First-principles data

With HSE, we obtain for N on O's site next to Nb on Zr's site in monoclinic ZrO2 [P21/c] (charge -1, spin 1/2, on the O site with 4 Zr at a mean 2.21 Å, about C1 symmetry, nucleus: Zr with 7 O at 2.05 to 2.28 Å, 3.43 Å from the atom with the most spin) an integrated spin magnetization in the atom's Voronoi volume of 0.005 electrons, a local s-channel spin population (PAW-sphere projection) of 0.002 electrons and a d-orbital spin population in the atom's PAW sphere of 0.004 electrons. With HSE, we obtain for C on Ge's site next to a vacancy of Ge in diamond-cubic Ge [Fd-3m] (at the measured lattice, charge -3, spin 1/2, about Cs symmetry, nucleus: Ge with 4 Ge at 2.45 to 2.46 Å, 5.81 Å from the atom with the most spin) an integrated spin magnetization in the atom's Voronoi volume of 0.013 electrons, a local s-channel spin population (PAW-sphere projection) of 0.001 electrons and a p contribution to the site's PAW-sphere spin magnetisation of 0.007 electrons. With DD-PBE0 on HSE06 geometries, we obtain for a molybdenum atom occupying a titanium lattice site in antiferrodistortive strontium titanium oxide (charge 0, spin 1, about C4h symmetry, nucleus: Ti with 6 O at 1.88 to 1.99 Å, 3.9 Å from the atom with the most spin, mean of 2 alike) (remark: some of the distortion may be the host's own) an integrated spin magnetization in the atom's Voronoi volume of 0.075 electrons. Calculations on a copper interstitial defect neighboring a lutetium atom occupying a hafnium lattice site in monoclinic hafnium dioxide [#14] (charge +1, spin 1/2, about C1 symmetry, nucleus: Lu with 7 O at 2.14 to 2.32 Å, part of the defect, 2.99 Å from the atom with the most spin) with DD-PBE0 on HSE06 geometries yield an integrated spin magnetization in the atom's Voronoi volume of -0.002 electrons. With r2SCAN on HSE06 geometries, we obtain for tin on a lattice site neighboring oxygen on a lattice site in carbon (C) [#227] (charge -1, spin 1/2, about C1 symmetry, nucleus: Sn with 1 O at 1.84 Å and 7 C at 1.92 to 2.56 Å, part of the defect, 2.52 Å from the atom with the most spin) an integrated spin magnetization in the atom's Voronoi volume of 0.003 electrons. With HSE, we obtain for a boron atom occupying a carbon lattice site neighboring an aluminum atom occupying a silicon lattice site in 4H-silicon carbide (4H polytype, charge +1, spin 1/2, on the hexagonal site of Si and the quasi-cubic site of C, about Cs symmetry, nucleus: Si with 3 C at 1.86 to 1.90 Å and 1 B at 1.96 Å, 1.96 Å from the atom with the most spin, mean of 2 alike) (remark: this charge is never the stable one; probably depends on the cell's size) an integrated spin magnetization in the atom's Voronoi volume of 0.031 electrons, a local s-channel spin population (PAW-sphere projection) of -0.001 electrons, a p contribution to the site's PAW-sphere spin magnetisation of 0.019 electrons and a d-orbital spin population in the atom's PAW sphere of 0.009 electrons. Calculations on an oxygen-site vacancy neighboring a fluorine atom occupying an oxygen lattice site in bixbyite yttrium(III) oxide (charge 0, spin 1/2, about C1 symmetry, nucleus: O with 4 Y at 2.21 to 2.29 Å, 4.4 Å from the atom with the most spin) with r2SCAN on HSE06 geometries yield an integrated spin magnetization in the atom's Voronoi volume of 0.051 electrons. Calculations on a gallium atom occupying a silicon lattice site neighboring a gallium atom occupying a silicon lattice site in zinc-blende Si$_{0.5}$Ge$_{0.5}$ (an ordered alloy, charge -1, spin 1/2, about C2v symmetry, nucleus: Ge with 2 Si at 2.37 Å and 2 Ga at 2.44 Å, with the most spin) with r2SCAN on HSE06 geometries (remark: the cell is far too small for this state) yield an integrated spin magnetization in the atom's Voronoi volume of 0.086 electrons. Calculations on an indium-site vacancy neighboring a zirconium atom occupying an indium lattice site in cubic indium sesquioxide (charge -1, spin 1/2, on the In site with 6 O at a mean 2.18 Å and the In site with 6 O at a mean 2.19 Å, about C1 symmetry, nucleus: Zr with 6 O at 1.97 to 2.26 Å, part of the defect, 5.37 Å from the atom with the most spin) with HSE (remark: this charge is never the stable one) yield an integrated spin magnetization in the atom's Voronoi volume of 0.000 electrons. Calculations on a cadmium atom occupying a tin lattice site in tetragonal rutile stannic oxide (charge -1, spin 1/2, about C2h symmetry, nucleus: Sn with 6 O at 2.01 to 2.08 Å, 3.63 Å from the atom with the most spin, mean of 4 alike) with DD-PBE0 on HSE06 geometries yield an integrated spin magnetization in the atom's Voronoi volume of -0.001 electrons. Calculations on a zirconium atom occupying an aluminum lattice site neighboring a boron atom occupying an aluminum lattice site in aluminum nitride (AlN) (charge 0, spin 1/2, about C1 symmetry, nucleus: Zr with 5 N at 2.08 to 2.77 Å, part of the defect and with the most spin) with HSE yield an integrated spin magnetization in the atom's Voronoi volume of 0.569 electrons, a local s-channel spin population (PAW-sphere projection) of 0.038 electrons, a p contribution to the site's PAW-sphere spin magnetisation of -0.002 electrons, a d-orbital spin population in the atom's PAW sphere of 0.389 electrons and a f-projected spin magnetization within the atom's PAW sphere of 0.001 electrons. Calculations on tin on a lattice site neighboring platinum on a lattice site in silicon (Si) (charge +1, spin 1/2, about Cs symmetry, nucleus: Si with 4 Si at 2.35 Å, 3.76 Å from the atom with the most spin, mean of 2 alike) with PBEsol on HSE06 geometries yield an integrated spin magnetization in the atom's Voronoi volume of 0.027 electrons. With DD-PBE0 on HSE06 geometries, we obtain for antisite silicon on the nitrogen sublattice neighboring a carbon atom occupying a nitrogen lattice site in beta-silicon nitride (charge -1, spin 1/2, on the N site with 3 Si at a mean 1.73 Å and the N site with 3 Si at a mean 1.73 Å, about C1 symmetry, nucleus: Si with 3 N at 1.73 to 1.76 Å and 1 Si at 2.11 Å, with the most spin) (remark: this charge is never the stable one) an integrated spin magnetization in the atom's Voronoi volume of 0.201 electrons. With DD-PBE0 on HSE06 geometries, we obtain for Fe on Ga's site next to O on N's site in wurtzite GaN [P63mc] (charge 0, spin 2, about Cs symmetry, nucleus: Fe with 3 N at 1.98 to 2.07 Å and 1 O at 2.20 Å, part of the defect and with the most spin) an integrated spin magnetization in the atom's Voronoi volume of 3.610 electrons. Calculations on a zirconium atom occupying an aluminum lattice site neighboring a magnesium atom occupying an aluminum lattice site in alpha-aluminium oxide (charge +1, spin 1/2, about C1 symmetry, nucleus: Al with 6 O at 1.85 to 1.95 Å, 3.28 Å from the atom with the most spin) with DD-PBE0 on HSE06 geometries yield an integrated spin magnetization in the atom's Voronoi volume of -0.001 electrons. With HSE, we obtain for interstitial oxygen neighboring a silicon atom occupying a lanthanum lattice site in A-lanthanum(III) oxide (charge +2, spin 1/2, about Cs symmetry, nucleus: La with 7 O at 2.33 to 2.69 Å, 3.55 Å from the atom with the most spin) an integrated spin magnetization in the atom's Voronoi volume of 0.007 electrons, a local s-channel spin population (PAW-sphere projection) of 0.001 electrons, a p contribution to the site's PAW-sphere spin magnetisation of 0.004 electrons and a f-projected spin magnetization within the atom's PAW sphere of 0.001 electrons. With r2SCAN on HSE06 geometries, we obtain for a beryllium atom occupying a boron lattice site in h-boron nitride (at the measured lattice, charge 0, spin 1/2, about C2v symmetry, nucleus: N with 3 B at 1.44 to 1.47 Å, 4.45 Å from the atom with the most spin) an integrated spin magnetization in the atom's Voronoi volume of 0.089 electrons. With HSE, we obtain for a manganese atom occupying a silicon lattice site in disilicon dinitride oxide (Si$_{2}$N$_{2}$O) [#36] (charge -2, spin 5/2, about C1 symmetry, nucleus: Si with 1 O at 1.64 Å and 3 N at 1.64 to 1.75 Å, 3.0 Å from the atom with the most spin) an integrated spin magnetization in the atom's Voronoi volume of 0.012 electrons, a local s-channel spin population (PAW-sphere projection) of 0.002 electrons, a p contribution to the site's PAW-sphere spin magnetisation of 0.004 electrons and a d-orbital spin population in the atom's PAW sphere of 0.003 electrons. With PBEsol on HSE06 geometries, we obtain for a fluorine atom occupying an oxygen lattice site neighboring an aluminum atom occupying a hafnium lattice site in ordered Hf$_{0.5}$Zr$_{0.5}$O$_{2}$ [#7] (polar orthorhombic phase, Hf and Zr in alternate (001) planes, charge +1, spin 1/2, on the O site with 2 Hf and 1 Zr at a mean 2.11 Å, about C1 symmetry, nucleus: F with 1 Hf at 2.08 Å and 1 Zr at 2.21 Å, part of the defect, 2.61 Å from the atom with the most spin) (remark: a lower, rearranged state exists) an integrated spin magnetization in the atom's Voronoi volume of 0.005 electrons. Calculations on Ga on Si's site next to Ge on Si's site in alpha-quartz SiO2 [P3221] (charge 0, spin 1/2, about C1 symmetry, nucleus: Si with 4 O at 1.59 to 1.62 Å, 3.52 Å from the atom with the most spin) with PBEsol on HSE06 geometries (remark: HSE06, which gave the structure, may spread the hole too far) yield an integrated spin magnetization in the atom's Voronoi volume of -0.001 electrons.